DFT results

EAM (force field) gives AuNiPt8 (P4/m) a v_t (polycrystal) of 1.748 km/s and a Debye temperature derived from elastic moduli of 240.0 K.
PET-MAD-S 1.6 (machine-learned potential) predicts that Ag2ScYS4 (Cmm2) has a v_t (polycrystal) of 2.719 km/s and a Debye temperature derived from elastic moduli of 329.2 K.
MACE-MPA-0 (machine-learned potential) gives AgCuIn2SeS3 (P1) a v_t (polycrystal) of 1.838 km/s and a Debye temperature derived from elastic moduli of 212.3 K.
SevenNet-l3i5 (machine-learned potential) predicts that ordered Al0.25Ga0.75Sb0.75As0.25 (Pm) has a v_t (polycrystal) of 1.984 km/s and a Debye temperature derived from elastic moduli of 216.4 K.